First-principles data

Crystal & Symmetry & System & Method & Remark & Result \\
\hline
La3Au4Sn4 & Immm & - & PET-MAD-S 1.6 (machine-learned potential) & - & mean atomic volume 25.2 A^3/atom \\
hexagonal In2SeS & P-6m2 & antimony dopant on a selenium site, dopant: Sb, 12.5% & LDA & doubtful & total magnetic moment per cell 0.367 μ_B; highest spin moment of any atom 0.193 μ_B \\
SnGeSb4Te8 & - & sheet & optB88-vdW & doubtful & electron affinity 4.41 eV \\
Pb5Se4Te & R-3m & (11-20) surface, 8.7 Å film & PBEsol & - & surface energy γ 0.35 J/m^2 \\
rhombohedral LuCsS2 & R-3m & (11-20) slab, 6.0 Å thick film & r²SCAN & - & valence band maximum below the vacuum level 4.00 eV \\
ScGe2SbSe5 & P3m1 & - & r²SCAN & - & theoretical band gap Eg 0.70 eV \\
Ga6P3Sb2As & Pm & - & PBEsol & - & E_f -0.25 eV per atom \\
orthorhombic PtZrSi2 & Pmma & neutral zirconium antisite on the platinum site, supercell size: 32 atoms, reference: pure elements & PBE & doubtful: it includes the strain energy of another functional's geometry & formation energy E_f 1.06 eV \\
tetragonal SnAuCu & I4/mmm & - & PBEsol & - & near-Fermi-level density of states (DOS, window half-width ≈ 0.2 eV) 0.299 states/eV per atom \\
rhombohedral VScNO & R3m & - & PBEsol & doubtful & near-Fermi-level density of states (DOS, window half-width ≈ 0.2 eV) 0.584 states/eV per atom; mean Fermi speed 3.324 10⁵ m/s \\
YPbPS & P4/mmm & (110) surface, 11.6 Å film & rev-vdW-DF2 & - & theoretical band gap Eg 0.00 eV \\
triclinic SnSiGeO6 & P1 & neutral oxygen vacancy defect (site 5 of 6), supercell size: 27 atoms, reference: pure elements & PBEsol & - & formation energy E_f 4.04 eV \\
triclinic Mg2AgLi3C4O12 & P1 & - & r²SCAN+rVV10 & - & CBM effective mass 1.32 mₑ \\
trigonal Si3CSn2 & P3m1 & neutral silicon self-interstitial, supercell size: 24 atoms, reference: pure elements & PBEsol & - & formation energy E_f 2.24 eV \\
tetragonal Al2AgNiRu & I4mm & neutral aluminum antisite on the silver site, supercell size: 25 atoms, reference: pure elements & PBE & - & formation energy E_f -1.81 eV \\
MoB2 & - & (11-20) film, ≈11 Å thick, Mo → Cr substitution at the outermost Mo sites & rev-vdW-DF2 & - & net spin moment 0.18 μ_B/atom \\
monoclinic TiZrN2Cl2 & P2/m & sheet, number of layers: 1 & PET-OMAD-S+D3(BJ) (machine-learned potential) & - & E_f -1.80 eV per atom \\
chalcopyrite MgSnAs2 & I-42d & Al substituting for Sn, 1 in 8 & PBE & - & substitution energy 0.03 eV \\
hexagonal ZnMgSe2 & P6_3mc & (10-10) slab, 7.2 Å thick film & LDA & - & valence band maximum below the vacuum level 6.22 eV \\
hexagonal TaSe2 & P6_3/mmc & - & PBE & - & near-Fermi-level density of states (DOS, window half-width ≈ 0.2 eV) 0.814 states/eV per atom \\
monoclinic GaAl5P2As3Sb & Cm & zinc dopant on an aluminum site (next to 1 As, 1 P and 2 Sb), dopant: Zn, 10% & PBEsol & doubtful & theoretical width of the largest electronic gap close to EF 0.537 eV \\
rhombohedral GaInSeTe & R3m & biaxially strained by -1.5% in the ordered crystal's own (0001) plane & PBE+D3(BJ) & - & lattice parameter a 3.999 angstrom; c-axis lattice parameter 25.04 angstrom \\
NiAgCu4 & Cm & (010) surface, 3.7 Å film & PBE & - & mean nearest-neighbor separation 2.486 angstrom; slab thickness between the outermost nuclei 2.452 angstrom; minimum interatomic distance 2.424 angstrom \\
monoclinic SnHfS4 & C2/m & sheet, 2L & PBE+D3(BJ) & - & valence band maximum below the vacuum level 6.51 eV \\